Q: What does HSE06 give for PbSi3C3Sn (Pm)?
A: The near-Fermi-level density of states (DOS, window half-width ≈ 0.2 eV) is 0.230 states/eV per atom.